| compound | symmetry | case | method | remark | result |
|---|---|---|---|---|---|
| CuAuLu2 | Pmc21 | - | TM | - | D(E) averaged from about 0.2 eV below to about 0.2 eV above EF 0.731 states/eV per atom |
| ZrCdN2 | I41/amd | uniaxial strain ε = +0.5% along [001] | HSE06 | - | theoretical energy gap 1.51 eV |
| TlNa2PSe4 | I-42m | - | SevenNet-l3i5 (machine-learned potential) | doubtful: the cell is unstable against strain in DFT | elastic modulus C11 33.60 GPa; elastic modulus C12 13.99 GPa; elastic modulus C13 13.42 GPa; elastic modulus C33 25.80 GPa; elastic modulus C44 5.55 GPa |
| Sn2Co3Sb | P4/mmm | - | PET-OMat-S (machine-learned potential) | - | elastic modulus C44 6.51 GPa; ν_VRH 0.438; longitudinal wave velocity of the polycrystalline aggregate 3.541 km s⁻¹; vt (polycrystal) 1.173 km s⁻¹; elastic-constant Debye temperature TD 157.7 K |
| ScAuTe2 | I-42d | - | SevenNet-l3i5 (machine-learned potential) | - | elastic modulus C44 8.35 GPa; ν_VRH 0.444; longitudinal wave velocity of the polycrystalline aggregate 3.104 km s⁻¹; vt (polycrystal) 0.987 km s⁻¹; elastic-constant Debye temperature TD 103.1 K |
| C2H16Ga9N | P21 | - | rVV10 | - | arithmetic mean of the Voigt and Reuss shear moduli 3.85 GPa; modulus of elasticity (Hill average) 10.23 GPa; ν_VRH 0.330 |
| BiIn4As2Sb | C2 | - | PBEsol | - | formation energy per atom -0.07 eV atom⁻¹ |
| Ru2Cr | C2/m | - | PBEsol | - | D(E) averaged from about 0.2 eV below to about 0.2 eV above EF 1.032 states/eV per atom |
| In2TaZr3C2 | P3m1 | - | vdW-DF3-opt1 | - | V/N 17.3 Å³/atom |
| americium phosphide (AmP) | R-3m | - | r2SCAN | not the ground state; doubtful | Γ-point frequency of the computational cell's topmost phonon branch 220.9 1/cm |
| Na2Cs3Cl3IBr | I-4m2 | - | PBEsol | - | direction-averaged hole mass mh (harmonic mean) 0.929 mₑ |
| Cd5S3Te2 | Imm2 | +0.75% biaxial strain in the (010) plane | PBEsol | - | strain energy 0.601 meV/atom; mean biaxial stress (tension positive) 0.590 GPa |